Computed values

Al-doped polar orthorhombic ZrO$_2$ (Pca2₁) with Al on 6.25% of cation sites and charge-compensating vacancies on 1.56% of O sites, (111) film at 0% biaxial strain, one quasi-random Zr30Al2O63 cell, lowest unconstrained path found for polarization reversal in 32 formula units | HSE06 on r²SCAN+rVV10 geometries (remark: not checked against measurements) | polarization reversal barrier: 21.3 meV per formula unit
gaseous IrI(CO)2, name: dicarbonyliodoiridium | ωB97X-D3(BJ) | ZPE: 0.489 eV | minimum harmonic frequency ω$_{min}$: 10 1/cm | highest harmonic vibrational frequency: 2189 1/cm
180° domain boundary on (10$\bar{1}$0) in wurtzite CdSe, the zigzag inversion boundary IDB*, at +3% biaxial strain across the polar axis | r²SCAN (remark: not checked against measurements) | domain wall formation energy (DWE): 70.2 mJ/m² | barrier to domain-wall propagation by one step, whole wall moving together: 128.7 mJ/m² | ΔP between the adjacent domains: 88.5 μC/cm²
the gas-phase reaction Bi(NMe2)3 + H2O → Bi(NMe2)2(OH) + HNMe2 | ωB97M(2)//PBE0-D3(BJ) (remark: not checked against measurements) | reaction enthalpy at 298 K: -26.1 kJ mol⁻¹
antipolar Pbca Hf$_{0.5}$Zr$_{0.5}$O$_2$ co-doped with 6.25% Y and 6.25% Sc on the cation sublattice and charge-compensated by 3.12% vacancies on the O sublattice, stress-free, one quasi-random Hf14Zr14Y2Sc2O62 cell | r²SCAN (remark: not checked against measurements) | minimum pseudocubic lattice parameter: 5.067 Å | length of the middle pseudocubic axis: 5.109 Å | pseudocubic long-axis length: 5.236 Å
amorphous ternary oxide containing indium and gallium in a mole ratio of 1 to 1, In atom (neighbours O at 2.05, 2.05, 2.12, 2.19 and 2.20 Å; nearest metal Ga at 3.13 Å; 2.35 Å from the defect) at an O vacancy (charge +1; the missing O was bonded to 1 In and 2 Ga; nearest metals Ga at 1.8 Å, Ga at 1.9 Å, In at 2.3 Å, In at 3.5 Å and Ga at 3.6 Å) | r²SCAN (remark: not checked against measurements; a learned potential made the glass; this method's Ga and In couplings were 30 to 70% too small in two measured radicals; the isotropic part lacks core polarization; this form is never the stable one in HSE06) | isotropic hyperfine parameter a for In-115: -27.0 MHz | ¹¹⁵In HFCC (smallest-magnitude principal component): -21.2 MHz | second-strongest principal hyperfine coupling to the indium-115 nucleus: -29.6 MHz | largest-magnitude principal value of the ¹¹⁵In hyperfine tensor: -30.3 MHz
ClF$_3$ on the bare (110) surface of rutile SnO$_2$, coverage 0.78 per nm², reacted: split into FCl (on O) and 2 × F (on Sn), 2 Cl-F bonds opened | r²SCAN+rVV10 (remark: not checked against measurements; depends on the slab's thickness; other products may be lower) | reactive adsorption energy relative to the gas-phase molecule (negative = exothermic): -4.38 eV
reduced-density amorphous InGaZnO$_4$ (ρ = 5.53 g cm⁻³), O atom (bonded to 2 Ga and 1 Zn at 1.87 to 1.93 Å), defect-free, quenched sample 7 | HSE06 on r²SCAN geometries (remark: such values missed their lab check; a learned potential made the glass) | C_Q(¹⁷O): 5.06 MHz
an extra Cu atom in amorphous Ru80P20, relaxed from the largest voids, mean over sites | r²SCAN (remark: this method missed its lab check; a learned potential made the glass; other atoms move most in some hops; single hops understate the barrier to diffusion) | smallest single-jump activation barrier: 1.04 eV
O(2×1)/Mo(110) with threefold-hollow adsorption at θ_O = 0.5, C atom (bonded to N and 2 C; one of 2 alike) of intact adsorbed benzotriazole, coverage 0.89 per nm² | RPBE ΔSCF on r²SCAN+rVV10 geometries (remark: its lab check passed, but had no case like this) | Fermi-referenced C 1s XPS binding energy calibrated to a single measured peak: 285.59 eV
an isolated pair of neutral Rh and Pt atoms, lowest electronic state found, relative to the separate atoms | scalar-relativistic Hartree-Fock (remark: not checked against measurements) | interaction energy ΔE$_{int}$ at 0.4 Å: 7904.4 eV | interaction energy ΔE$_{int}$ at 0.45 Å: 5481.2 eV | interaction energy ΔE$_{int}$ at 0.5 Å: 3899.8 eV | interaction energy ΔE$_{int}$ at 0.6 Å: 2129.5 eV | interaction energy ΔE$_{int}$ at 0.7 Å: 1225.2 eV | interaction energy ΔE$_{int}$ at 0.8 Å: 713.7 eV
one S-for-Si substitution 3.1 Å deep in C54-type TiSi$_2$(111) with Si termination, axes a < b < c | RPBE on rescaled rev-vdW-DF2 geometries (remark: the same calculation in rev-vdW-DF2 missed its lab check on pure metals; the clean surface is partly reconstructed) | E$_f$(S_Si) referenced to H$_2$S(g) − H$_2$(g) and solid Si: 0.61 eV | impurity segregation energy, E(this site) − E(same site type 4.4 Å deep): 0.02 eV